Task: estimate the r²SCAN+rVV10 result for Cs3RbNa2As2 (P3m1, No. 156).
Answer: gap slope with pressure 124 meV/GPa, theoretical gap slope with log volume -1.74 eV, theoretical least direct gap slope with log volume -2.11 eV and hydrostatic bulk modulus 14.1 GPa

Q: What does r²SCAN+U shifted to the HSE06 gap give for Na2Fe3Cl8 (R-3, No. 148)?
A: The onset of direct absorption at 1 per μm is 3.96 eV, the theoretical onset above band gap is 0.09 eV, the onset of direct absorption at 10 per μm is 5.39 eV, the direct absorption at 589 nm is 0.00 per μm and the efficiency of an ideal solar cell 0.5 μm thick by direct absorption is 0.0 %.

Q: What does DFT (r2SCAN) give for NaSr3TaO6 (R-3c, No. 167)?
A: The field gradient Vzz (O) is -0.60 ×10²¹ V/m², the field gradient's asymmetry (O) is 0.87, the quadrupole coupling size (O) is 0.371 MHz and the highest NQR line (O) is 0.100 MHz.

Task: estimate the DFT (r2SCAN) result for Na2Ag2US4 (C2/m, No. 12).
Answer: magnetisation 0.12 T

Task: estimate the DFT (r2SCAN) result for Cu2MnGaS4 (I-42m).
Answer: absorption of a small sphere in water (400 to 700 nm) 3.3 μm²/μm³ and absorption of a small sphere in water (700 to 1350 nm) 16 μm²/μm³

Q: What does r²SCAN+rVV10 give for CuIn4AlSe8 (P-42m, No. 111)?
A: The shear modulus is 19.2 GPa, the Young's modulus is 49.4 GPa, the Poisson ratio is 0.28, the density is 5.22 g/cm³, the hydrostatic bulk modulus is 38.0 GPa and the universal anisotropy index is 1.0.

Q: What does DFT (r2SCAN) give for MnRh3Zn3 (R-3m, No. 166)?
A: The colour CIELAB (L*) is 79, the colour CIELAB (a*) is 3, the colour CIELAB (b*) is 1 and the colour CIELAB (C*) is 3.

Q: What does hybrid DFT (HSE06) give for TaNbS4 (Pm, No. 6)?
A: The sizes of the largest moments within atomic spheres (Nb) is 0.54 μB and the sizes of the largest moments within atomic spheres (Ta) is 0.12 μB.